DFT results

[ωB97X-D3(BJ)] gaseous CrO2Br2⁻, doublet, anion of: dibromodioxochromium: chromium–oxygen distance (centre to ligand) = 1.566 Å, chromium–bromine distance (centre to ligand) = 2.372 Å, Br-Cr-Br bond angle = 102 deg, Br–Cr–O angle = 109 deg, O-Cr-O bond angle = 117 deg
[ωB97X-D3(BJ)] gaseous CrO2(NH2)2⁻, doublet, anion of: diamidodioxochromium: chromium–oxygen distance (centre to ligand) = 1.591 Å, chromium–nitrogen distance (centre to ligand) = 1.913 Å, N-Cr-N bond angle = 94 deg, narrowest N–Cr–O angle = 108 deg, max. bond angle N-Cr-O = 113 deg, O-Cr-O bond angle = 118 deg
[ωB97X-D3(BJ)] gaseous CrO2Br, name: bromodioxochromium: chromium–oxygen distance (centre to ligand) = 1.550 Å, distance between the chromium and bromine atoms = 2.265 Å, Br–Cr–O angle = 121 deg, O-Cr-O bond angle = 116 deg
[ωB97X-D3(BJ)] gaseous CrOBr3, name: tribromooxochromium: distance between the chromium and oxygen atoms = 1.510 Å, shortest centre–ligand Cr–Br bond distance = 2.245 Å, max. central atom-ligand distance d(Cr-Br) = 2.264 Å, smallest ∠(Br–Cr–Br) = 104 deg, maximum Br–Cr–Br valence angle = 115 deg, narrowest Br–Cr–O angle = 105 deg
[ωB97X-D3(BJ)] gaseous CrO2⁺, doublet, cation of: chromium dioxide: chromium–oxygen distance (centre to ligand) = 1.530 Å, O-Cr-O bond angle = 113 deg
[PBE0-D3(BJ)] gaseous CrO2Cl2: Cr-O bond distance, center to ligand = 1.536 Å, Cr-Cl bond distance, center to ligand = 2.102 Å, IAO charge on the central Cr = 1.30 e, QTAIM atomic charge q(Cr) at the central atom = 2.01 e
[PBE0-D3(BJ)] gaseous CrO: Cr-O bond distance, center to ligand = 1.602 Å, IAO charge on the central Cr = 0.70 e, QTAIM atomic charge q(Cr) at the central atom = 0.85 e
[ωB97X-D3(BJ)] gaseous CrOF2⁻, quartet, anion of: difluorooxochromium: distance between the chromium and oxygen atoms = 1.626 Å, chromium–fluorine distance (centre to ligand) = 1.849 Å, F-Cr-F bond angle = 119 deg, F–Cr–O angle = 121 deg